Simulation summary

crystal, case, functional, remark, result
clean (101) surface of anatase TiO2, "etch step CF4(g) → CF3 (on 1 O) + F (on 1 Ti) (CF4 breaking its C-F bond), 1.16 nm² supercell", r²SCAN+rVV10, -, "fluorine-carbon distance in the transition-state geometry, for the bond that breaks 2.01 Å; lower bound on the magnitude of the transition-state imaginary frequency 362 cm⁻¹"
uncovered Mo(110) surface, "etch step CH3F(g) → CH3 (on 3 Mo) + F (on 3 Mo) (CH3F breaking its C-F bond), 1.12 nm² supercell", r²SCAN+rVV10, -, "fluorine-carbon distance in the transition-state geometry, for the bond that breaks 1.81 Å; lower bound on the magnitude of the transition-state imaginary frequency 540 cm⁻¹"
clean w-ZnO(10-10), "etch step CH3F(g) → CH3 (on 1 O) + F (on 2 Zn) (CH3F breaking its C-F bond), cell area 1.34 nm²", r²SCAN+rVV10, -, fluorine–carbon separation in the transition state for the bond that breaks 2.04 Å; TS imaginary frequency (lower bound) 537 cm⁻¹
clean (10-10) facet of GaN, "etch step COF2(g) → COF (on 1 Ga and 1 N) + F (on 1 Ga) (COF2 breaking its C-F bond), cell area 0.99 nm²", r²SCAN+rVV10, the saddle covers only a later part of the step, fluorine–carbon separation in the transition state for the bond that breaks 1.66 Å; TS imaginary frequency (lower bound) 262 cm⁻¹
uncovered Co(0001) surface, "etch step CHF3(g) → CHF2 (on 2 Co) + F (on 3 Co) (CHF3 breaking its C-F bond), 0.84 nm² supercell", r²SCAN+rVV10, -, "fluorine-carbon distance in the transition-state geometry, for the bond that breaks 1.96 Å; lower bound on the magnitude of the transition-state imaginary frequency 413 cm⁻¹"
pristine (0001) facet of α-Al2O3, "etch step CH2F2(g) → CH2F (on 1 O) + F (on 1 Al) (CH2F2 breaking its C-F bond), cell area 1.37 nm²", r²SCAN+rVV10, -, fluorine–carbon separation in the transition state for the bond that breaks 2.07 Å; TS imaginary frequency (lower bound) 204 cm⁻¹
bare monoclinic ZrO2(-111), "etch step CH2F2(g) → CH2F (on 1 O) + F (on 1 Zr) (CH2F2 breaking its C-F bond), 1.33 nm² cell", r²SCAN+rVV10, -, fluorine–carbon separation in the transition state for the bond that breaks 1.95 Å; TS imaginary frequency (lower bound) 409 cm⁻¹
clean (100) facet of MgO, "etch step CH3F(g) → CH3 (on 1 O) + F (on 1 Mg) (CH3F breaking its C-F bond), cell area 1.41 nm²", r²SCAN+rVV10, -, fluorine–carbon separation in the transition state for the bond that breaks 2.00 Å; TS imaginary frequency (lower bound) 537 cm⁻¹
clean Ge(100)-p(2×2) surface with buckled dimers, "etch step CH2F2(g) → CH2F (on 1 Ge) + F (on 1 Ge) (CH2F2 breaking its C-F bond), cell area 1.28 nm²", r²SCAN+rVV10, -, fluorine–carbon separation in the transition state for the bond that breaks 1.86 Å; TS imaginary frequency (lower bound) 470 cm⁻¹
clean monoclinic HfO2(-111) surface, "etch step CH3F(g) → CH3 (on 1 O) + F (on 1 Hf) (CH3F breaking its C-F bond), 1.31 nm² supercell", r²SCAN+rVV10, -, "fluorine-carbon distance in the transition-state geometry, for the bond that breaks 1.95 Å; lower bound on the magnitude of the transition-state imaginary frequency 574 cm⁻¹"